crystal & case & theory & result \\
\hline
FNO adsorbed on α-cristobalite SiO2(101) with 4.9 single silanols per nm² & coverage 0.61 per nm², intact & r2SCAN+rVV10 & adsorbate net charge from Bader analysis -0.01 e; vacuum-level change caused by the adsorbate -0.23 eV \\
SiCH₃* on Mo(110) & - & rev-vdW-DF2 & q$_{ads}$ (Bader) -0.23 e; ΔΦ$_{ads}$ at an area of 1.12 nm² per adsorbate -0.26 eV; wavenumber of the stiffest harmonic adsorbate mode 3028 1/cm \\
CH$_{2}$CHCCH$_{2}$O adsorbed on the Ru(10-11) surface & - & rev-vdW-DF2 & q$_{ads}$ (Bader) -1.00 e; ΔΦ$_{ads}$ at an area of 0.93 nm² per adsorbate -0.72 eV; wavenumber of the stiffest harmonic adsorbate mode 2992 1/cm \\
incoming H atom adsorbed on Rh(111) with 13.9 H per nm² already on the surface & simulation cell of 1.01 nm² in the surface plane & rev-vdW-DF2 & q$_{ads}$ (Bader) -0.14 e; work function change upon adsorption, ΔΦ -0.01 eV; wavenumber of the stiffest harmonic adsorbate mode 1157 1/cm \\